First-principles data

Formula; Case; Functional; Remark; Result
O-covered Ir(111) (0.25 ML, fcc sites, 2×2); "C atom (bonded to 3 H and Si; C-Si 1.91 Å) of intact adsorbed SiMe3(NHSiMe3), θ = 0.98 nm⁻²"; PBEsol ΔSCF on r2SCAN+rVV10 geometries; not checked against measurements; core-level C 1s binding-energy shift (relative to C bonded to 3 H and Si in gaseous SiMe3(NHSiMe3), after adding the adsorbate-free surface's work function) -0.81 eV
gas-phase abstraction Cu(acac)2 + OH → Cu(CH3C(O)CHC(CH2)O)(acac) + H2O; acac: acetylacetonate; ωB97M-V//ωB97X-D3(BJ); -; "Eckart κ(T) for the highest transition state at T = 100 °C 1; Eckart κ(T) for the highest transition state at T = 200 °C 1; Eckart κ(T) for the highest transition state at T = 300 °C 1; Eckart κ(T) for the highest transition state at T = 400 °C 1"
Al(N(CH3)2)2(iPr-amd) adsorbed on Al/Ni-terminated NiAl(110); iPr-amd: N,N'-diisopropylacetamidinate; detailed balance with unit sticking on rev-vdW-DF2; this method missed its lab check on binding energies; "log10 of the desorption rate constant in s⁻¹ at 200 °C 2.4; log10 of the desorption rate constant in s⁻¹ at 300 °C 5.9; log10 of the desorption rate constant in s⁻¹ at 400 °C 8.3"
O-site vacancy near the SiO₂ (nitrided)/SiC (4H, polar faces) interface; depth 5.5 Å in a-SiO₂ from interface 1, Si-face 4H-SiC(0001)/nitrided SiO₂, site bound to 2 Si; HISS; "one site in one model; shallow levels aren't counted"; "equilibrium charge state for E_F = E_VBM of 4H-SiC 2 e; thermodynamically stable charge state with the Fermi level at the 4H-SiC CBM 0.00 e"
In on Ga's site in free-standing monolayer GaSe; -; r2SCAN+rVV10; -; preferred charge state when the Fermi level lies at the middle of the band gap 0.00 e
rutile GeO₂; substitutional Mo on the Ge site, most favourable atomic arrangement for each defect charge; hybrid DFT (HSE06); "the supercell may bias an open shell's anisotropy; not checked against measurements"; "formation energy sensitivity to equibiaxial tensile strain in the (001) plane for the defect with charge 0, ∂E_form/∂ε -76 meV/%; ∂E_form/∂ε for [100] uniaxial loading with free lateral relaxation, tensile strain positive, charge 0 -21 meV/%"
asymmetric 40.5° grain boundary (5 -14 3)/(-5 -13 6) (Σ23) in CsCl-type IrAl; -; DFT (r2SCAN); -; largest Voronoi-vertex distance to the nearest nucleus 2.22 Å
gaseous NiCpH; name: (cyclopentadienyl)hydridonickel; PBE0-D3(BJ)//ωB97X-D3(BJ); the singlet is spin-contaminated, so the true gap is probably about twice this; E(singlet) − E(triplet) 0.41 eV